PBEsol gives KInMoWO8 (P3m1) a Voigt–Reuss–Hill shear modulus of 15.91 GPa, a Hill-averaged Young's modulus of 40.83 GPa, a largest normal-mode wavenumber at the simulation cell's Brillouin-zone center of 995.1 cm^-1, a ΔH_mix relative to KInMo2O8 (P-3m1) and KInW2O8 (P-3m1) of 0.105 meV atom⁻¹, a ν (Hill average) of 0.283 and an aggregate compressional wave velocity VP of 3.477 km s⁻¹.
PBEsol predicts that Li4AuI2Cl (P2/m) has a Voigt–Reuss–Hill shear modulus of 16.34 GPa, a Hill-averaged Young's modulus of 40.67 GPa, a ν (Hill average) of 0.244, an aggregate compressional wave velocity VP of 3.119 km s⁻¹ and a transverse acoustic velocity vT in polycrystalline form of 1.814 km s⁻¹.